Calculated properties

O3 adsorbed on Rh(211) precovered with 1.7 (EtCp) per nm², 1.78 nm² cell | optB88-vdW//rev-vdW-DF2 (remark: the same calculation in rev-vdW-DF2 missed its lab check on clean surfaces; includes a transfer of charge that depends on the cell, and is probably overstated; an adsorbed state may be short-lived; only a state on top of the layer, and a chemisorbed one may have been missed; it may split as it lands) | ΔE_ads (negative for stable adsorption) -0.94 eV
ZrCl4 on GaN(0001) with 0.75 Cl per top Ga atom, molecular adsorption, coverage 0.95 nm⁻² | rev-vdW-DF2//r2SCAN+rVV10 (remark: not checked against measurements; the slab has an unscreened polarization field; a bond of the surface opens) | binding energy to the surface (negative if bound) -0.22 eV
MoO2F2(ads) on Zn-precovered Mo(110) with an Zn areal density of 14.3 × 10^14 cm⁻², slab area 1.12 × 10⁻¹⁴ cm² per cell | r2SCAN+rVV10//rev-vdW-DF2 (remark: the same calculation in rev-vdW-DF2 missed its lab check on clean surfaces) | ΔE_ads (negative for stable adsorption) -1.67 eV
Ru(CH2CHCHCH2)(PhEt) adsorbed on Ru(10-15) precovered with 1.2 PhEt per nm², 1.69 nm² cell, PhEt: ethylbenzene | rev-vdW-DF2 (remark: this method missed its lab check on clean surfaces; an adsorbate's ring lies on the surface, and has nearly left its metal) | ΔE_ads (negative for stable adsorption) -4.98 eV | adsorption energy difference from the bare surface (positive if weaker) -0.46 eV